Computed values

DFT (PBEsol) predicts that Cd substituting for In in Ba5InSi2 (space group Fmmm) (1 in 4) has a substitution energy of 0.48 eV.